Simulation summary

O at the asymmetric Σ75 52.2° GB with planes (3 -4 0)/(2 -11 10) in face-centred cubic Rh, lowest arrangement found, 1.85 solute atoms per nm²; RPBE (remark: not checked against measurements; the solute changed the boundary's structure); mean solute segregation energy relative to the most stable bulk Rh site (negative for binding) -1.74 eV